Calculated properties

- reaction Ir(cod)(Cp)* → Ir(cod)* + (Cp)* on Ir(111) precovered with 1.2 (Cp) per nm², 1.61 nm² cell, cod: 1,5-cyclooctadiene: optB88-vdW//rev-vdW-DF2 (remark: the same calculation in rev-vdW-DF2 missed its lab check on clean surfaces' barriers; DFT didn't follow the whole path) Ea from the adsorbed reactant 1.13 eV